Calculated properties

crystal	system	method	remark	result
anatase TiO2 with 3 Hf for Ti in 8 formula units	one quasi-random cell, stress-free, space group P2, the ideal anatase cell's axes a ≤ b	DFT-LDA	not checked against measurements	lattice constant a 3.817 Å; length of lattice vector b 3.817 Å; cell parameter along the c axis 9.909 Å; volume per f.u. 36.08 Å³; max(abs(α − 90°), abs(β − 90°), abs(γ − 90°)) 0.1 deg
amorphous SiO2 with 4.1 OH per nm²	reaction O-H* + MoCl5 → O-MoCl4* + HCl, 1.45 nm² cell	optB88-vdW//r2SCAN+rVV10	r2SCAN+rVV10 missed its lab check on barriers; a lower path may exist; one patch of a glass that a learned potential made; the slab has a lower form	E$_a$ from the adsorbed state 0.56 eV; E$_{TS}$ − E(separated reactants) -0.62 eV